Within transition-state theory on ωB97M-V//r2SCAN+rVV10, the reaction HfCl4 → HfCl3* + Cl* at a full inhibitor layer of CF3C2H4SH (bound by CF3C2H4SH + OH* → C3H4SF3* + H2O; 3.3 per nm²) on amorphous HfO2 with 6.7 OH/nm² (1.19 nm² periodic slab, gas held at 10 Pa) (remark: not checked against measurements; from a constrained structure, not a true saddle; one patch of a glass that a learned potential made; the product can fall back, so it assumes a further step that takes 1 s; the top may be a constrained point on the way into the layer; with estimated vibrations) is found to have a log10 of the net turnover frequency in s⁻¹ at 150 °C, neglecting competing reactions of -7.8, a log10 of the net turnover frequency in s⁻¹ at 250 °C, neglecting competing reactions of -7.1 and a log10 of the net turnover frequency in s⁻¹ at 350 °C, neglecting competing reactions of -8.1.
Tricarbonyl(trimethylenemethane)ruthenium adsorbed on a full inhibitor layer of phenol (bound by phenol + OH* → C6H5O* + H2O; 4.1 per nm²) on amorphous SiO2 with 4.1 OH/nm² (1.45 nm² supercell) was studied in optB88-vdW//r2SCAN+rVV10 (remark: not checked against measurements; one patch of a glass that a learned potential made; the slab has a lower form), where its energy change on adsorption of the intact molecule (negative if bound) equals -0.73 eV.
(ethylcyclopentadienyl)(pyrrolyl)ruthenium adsorbed on a full inhibitor layer of acetylacetone (enol) (bound by Hacac → C5H7O2* + ½ H2; 3.4 per nm²), less one molecule per cell, on clean TiN(100) (1.78 nm² supercell) was studied in transition-state theory on rev-vdW-DF2//r2SCAN+rVV10 (remark: not checked against measurements; with estimated vibrations), where its lg(k_des/s⁻¹), molecular desorption, T = 150 °C equals 12.4.
(2,4-dimethylpentadienyl)(ethylcyclopentadienyl)ruthenium adsorbed on a full inhibitor layer of aniline (bound by aniline → C6H6N* + ½ H2; 5.4 per nm²) on pristine Cu(111) (1.48 nm² supercell) was studied in r2SCAN+rVV10, where its minimum interatomic distance between C of the adsorbed molecule and H of the inhibitor layer equals 2.55 Å, its Δz of the precursor's Ru from the undisturbed layer's top heavy atom, positive above it equals 3.8 Å and its net Bader charge of the adsorbed molecule equals 0.01 e.
The reaction HfCl4 → HfCl3* + Cl* at a full inhibitor layer of acetone (bound by acetone → C3H5O* + ½ H2; 4.4 per nm²) on bare Ru(0001) (1.57 nm² cell, gas at 10 Pa) was studied in transition-state theory on r2SCAN+rVV10 (remark: not checked against measurements; from a constrained structure, not a true saddle; the inhibitors move aside, over an unknown barrier; the top may be a constrained point on the way into the layer; with estimated vibrations), where its Arrhenius activation energy Ea with the adsorbed state as initial state, T = 250 °C equals 0.16 eV, its log10 of the first-order pre-exponential factor for reaction of the adsorbed species in s⁻¹ at 250 °C equals 13.2, its common logarithm of the forward reaction rate coefficient (per second, from the adsorbed state) at 250 °C equals 11.7, its log10 kr (reverse reaction, kr in s⁻¹) at 250 °C equals 4.2 and its log10 of the site-normalised forward rate (s⁻¹) at 250 °C, reverse step neglected equals 3.9.
Within transition-state theory on rev-vdW-DF2//r2SCAN+rVV10, HfCl4 adsorbed on a full inhibitor layer of FC6H4NH2 (bound by FC6H4NH2 → C6H5NF* + ½ H2; 2.7 per nm²), less one molecule per cell, on pristine W(110) (1.48 nm² periodic slab, gas held at 10 Pa) (remark: not checked against measurements; with estimated vibrations) is found to have a log10 θeq of the intact molecule at 250 °C, neglecting reactions of 0.0.